YCoNi4 (space group Cmmm, #65) was studied in DFT (PBE) (remark: doubtful: it includes the strain energy of another functional's geometry), where its mixing enthalpy with respect to P6/mmm YNi5 and P6/mmm YCo5 equals 9.618 meV/atom.